DFT results

With DFT-r2SCAN, we obtain for CuPdF4 in P21/c a ρ of 5.20 g/cm^3, an E<sub>hull</sub> (compound itself excluded from the hull) of 60 meV/atom and a cohesive energy of 3.46 eV/atom.
With DFT-r2SCAN, we obtain for SnNbTi<sub>2</sub> in Fm-3m a ρ of 7.15 g/cm^3, an E<sub>hull</sub> (compound itself excluded from the hull) of 66 meV/atom, a cohesive energy of 5.03 eV/atom and a density of states at the Fermi level of 0.84 per eV per atom.
Calculations on cubic SrSnO3 in Pm-3m with DFT-r2SCAN yield a ρ of 6.31 g/cm^3, an E<sub>hull</sub> (compound itself excluded from the hull) of 35 meV/atom and a cohesive energy of 5.16 eV/atom. As measured, SrSnO3 (perovskite, Pnma) has a density of 6.434 g/cm³ (from unit-cell volume).
Calculations on TbNaSi<sub>2</sub>O<sub>6</sub> in P-1 with DFT-r2SCAN yield a ρ of 3.94 g/cm^3 and an E<sub>hull</sub> (compound itself excluded from the hull) of 1 meV/atom.
With DFT-r2SCAN, we obtain for Ti8O15 in P-1 a ρ of 4.28 g/cm^3, an E<sub>hull</sub> (compound itself excluded from the hull) of 3 meV/atom, a cohesive energy of 6.78 eV/atom and a density of states at the Fermi level of 0.23 per eV per atom.
Calculations on AlAuTi<sub>2</sub> in P4/mmm with DFT-r2SCAN yield a ρ of 8.13 g/cm^3, an E<sub>hull</sub> (compound itself excluded from the hull) of -24 meV/atom, a cohesive energy of 4.61 eV/atom and a density of states at the Fermi level of 0.52 per eV per atom.
With r²SCAN+rVV10, we obtain for Hf<sub>5</sub>Sb<sub>3</sub> in Pnma a ρ of 12.05 g/cm^3, an E<sub>hull</sub> (compound itself excluded from the hull) of 22 meV/atom, a cohesive energy of 5.79 eV/atom and a density of states at the Fermi level of 0.62 per eV per atom.
Calculations on W<sub>2</sub>Ta<sub>8</sub>Ti in C2/m with DFT-r2SCAN yield a ρ of 16.06 g/cm^3, an E<sub>hull</sub> (compound itself excluded from the hull) of 23 meV/atom, a cohesive energy of 7.69 eV/atom and a density of states at the Fermi level of 1.03 per eV per atom.
Calculations on Ba<sub>2</sub>Sb<sub>2</sub>O<sub>7</sub> in P-1 with DFT-r2SCAN yield a ρ of 5.52 g/cm^3, an E<sub>hull</sub> (compound itself excluded from the hull) of 139 meV/atom and a cohesive energy of 4.76 eV/atom.
With DFT-r2SCAN, we obtain for AlRuCo<sub>4</sub> in C2/m a ρ of 8.40 g/cm^3, an E<sub>hull</sub> (compound itself excluded from the hull) of 142 meV/atom, a cohesive energy of 4.88 eV/atom and a density of states at the Fermi level of 0.79 per eV per atom.
With DFT-r2SCAN, we obtain for Al<sub>5</sub>Ni<sub>2</sub>Nd in Immm a ρ of 4.95 g/cm^3, an E<sub>hull</sub> (compound itself excluded from the hull) of -15 meV/atom and a density of states at the Fermi level of 0.31 per eV per atom.
With r²SCAN+rVV10, we obtain for Au<sub>5</sub>Pd<sub>5</sub>Mn<sub>2</sub> in C2/m a ρ of 14.34 g/cm^3, an E<sub>hull</sub> (compound itself excluded from the hull) of 11 meV/atom, a cohesive energy of 4.31 eV/atom and a density of states at the Fermi level of 0.29 per eV per atom.
With r²SCAN+rVV10, we obtain for GaHo<sub>2</sub>Te in Cmcm a ρ of 8.60 g/cm^3, an E<sub>hull</sub> (compound itself excluded from the hull) of -3 meV/atom and a density of states at the Fermi level of 0.60 per eV per atom.
With DFT-r2SCAN, we obtain for Sc<sub>2</sub>Sr<sub>2</sub>Ge<sub>2</sub>O in I4/mmm a ρ of 4.48 g/cm^3, an E<sub>hull</sub> (compound itself excluded from the hull) of -78 meV/atom, a cohesive energy of 4.77 eV/atom and a density of states at the Fermi level of 0.05 per eV per atom.
With DFT-r2SCAN, we obtain for Ti<sub>7</sub>Co<sub>16</sub>Ge<sub>8</sub>Bi in Fm-3m a ρ of 8.51 g/cm^3, an E<sub>hull</sub> (compound itself excluded from the hull) of 106 meV/atom, a cohesive energy of 4.77 eV/atom and a density of states at the Fermi level of 0.18 per eV per atom.
With r²SCAN+rVV10, we obtain for zinc-blende GaAs in F-43m a ρ of 5.33 g/cm^3, an E<sub>hull</sub> (compound itself excluded from the hull) of -437 meV/atom and a cohesive energy of 3.48 eV/atom. Measurements on it find a density of 5.317 g/cm³ (zincblende, 300 K) and a cohesive energy of 3.34 eV per atom (zincblende).
Calculations on GdNa<sub>3</sub>Br<sub>6</sub> in P2<sub>1</sub>/c with r²SCAN+rVV10 yield a ρ of 4.05 g/cm^3, an E<sub>hull</sub> (compound itself excluded from the hull) of 19 meV/atom and a cohesive energy of 3.57 eV/atom.
With DFT-r2SCAN, we obtain for ZnAlON in P3m1 a ρ of 4.63 g/cm^3, an E<sub>hull</sub> (compound itself excluded from the hull) of 6 meV/atom and a cohesive energy of 4.86 eV/atom.
Calculations on LiMgPtAl in F-43m with DFT-r2SCAN yield a ρ of 7.07 g/cm^3, an E<sub>hull</sub> (compound itself excluded from the hull) of -3 meV/atom, a cohesive energy of 3.92 eV/atom and a density of states at the Fermi level of 0.31 per eV per atom.
With DFT-r2SCAN, we obtain for Ta<sub>2</sub>Sm<sub>2</sub>O<sub>7</sub>Cl<sub>2</sub> in C2/m a ρ of 7.48 g/cm^3 and an E<sub>hull</sub> (compound itself excluded from the hull) of -14 meV/atom.
With r²SCAN+U, we obtain for Mo31O45(SO3) in R3 a ρ of 6.50 g/cm^3 and an E<sub>hull</sub> (compound itself excluded from the hull) of 67 meV/atom.
Calculations on Ni5GeO4(BO3)2 in Pnma with r²SCAN+U yield a ρ of 5.46 g/cm^3 and an E<sub>hull</sub> (compound itself excluded from the hull) of -25 meV/atom.
With DFT-r2SCAN, we obtain for rock-salt YN in Fm-3m a ρ of 5.83 g/cm^3, an E<sub>hull</sub> (compound itself excluded from the hull) of -334 meV/atom and a cohesive energy of 6.41 eV/atom. In the lab, YN (Fm-3m) shows a density of 5.887 g/cm³ (X-ray) and a cohesive energy of 1197 kJ/mol, or 6.203 eV per atom (heats of formation).
Calculations on Ta<sub>2</sub>Ni<sub>4</sub>O<sub>9</sub> in P-3c1 with r²SCAN+U yield a ρ of 7.73 g/cm^3 and an E<sub>hull</sub> (compound itself excluded from the hull) of 17 meV/atom.